RPBE on r2SCAN geometries run on Ta2N in P-31m, solute Os atoms, rich limits set by the pure elements or spontaneous vacancies, ignoring other compounds (remark: not checked against measurements) finished: equilibrium interstitial diffusion activation energy Q in the Ta-rich limit, measured from its lowest-energy site = 5.43 eV, equilibrium interstitial diffusion activation energy Q in the N-rich limit, measured from its lowest-energy site = 6.60 eV